r²SCAN+rVV10 predicts that C6H6 adsorbed on methylated a-SiO₂ representing SiOCH, with surface densities of 2.8 nm⁻² for Si-CH₃ and 1.4 nm⁻² for OH (1.45 nm² cell) (remark: not checked against measurements; one patch of a glass that a learned potential made; the slab may have a lower form) has an energy of molecular adsorption, with negative values meaning bound of -0.58 eV.